Bi3PtO7 [C2221], (110) surface, ending in 2 Bi over 2 O by r²SCAN => average surface stress (fxx + fyy)/2 (positive in tension) 1.1 N/m
ScAuSi (10-11) [#187], terminated by a half layer of Au over Si and, on the other side, terminated by a half layer of Au over Sc by r²SCAN => mean E_surf 1.57 J m⁻², mean direction-averaged surface stress (tensile positive) 0.5 N/m
CuInTeS (101) [#24], terminated by Cu over Te, from the bulk band edges by r2SCAN+rVV10 => electron affinity 4.65 eV
2H-YCuO2 [#194], interstitial copper, in the growth that favours it most by r2SCAN with HSE06 band edges (remark: further charges may be stable) => formation energy at the VBM for charge state +1 0.06 eV, formation energy at the VBM for charge state 0 2.75 eV
BiCu2O4 (110) [#88], terminated by a half layer of Bi over O by r²SCAN => computed surface electronic gap 0.28 eV
h-boron nitride [#194], complex of magnesium incorporated on the boron sublattice and magnesium incorporated on the boron sublattice by HSE06 (remark: Mg_B–Mg_B(+2) can rearrange into a lower defect; the host may rearrange around Mg_B–Mg_B(+2); Mg_B–Mg_B can rearrange into a lower defect) => pair binding energy (> 0 is attractive) for Fermi energy at the valence band edge 1.95 eV
MgBeSn2As4 [#82], interstitial hydrogen atom by r2SCAN+rVV10 with HSE06 band edges => ε(+1/−1) − Ev 0.87 eV, Ec − ε(+1/−1) 0.40 eV
TiNb5C4 [#12] by r²SCAN => closest Nb–C contact distance 2.15 Å, closest Ti–C contact distance 2.19 Å